First-principles data

formula, space group, functional, result
TiAlSb, #139, r2SCAN, absorptive part of the interband relative permittivity at 0.5 eV 36; absorptive part of the interband relative permittivity at 0.75 eV 24; absorptive part of the interband relative permittivity at 1 eV 22; absorptive part of the interband relative permittivity at 1.25 eV 17; absorptive part of the interband relative permittivity at 1.5 eV 17; absorptive part of the interband relative permittivity at 2 eV 14
Tl2TeBr2Cl4, #87, r²SCAN+rVV10, hole effective mass mh* in the (001) plane 3.0 mₑ; hole effective mass along c 1.2 mₑ
ZrRh3Ge2, #194, r2SCAN, ρ × λ (worst axis) 50.0 ×10⁻¹⁶ Ω m²
Sr2ZnNi2(PO4)4, #1, HSE06, calculated bandgap 1.39 eV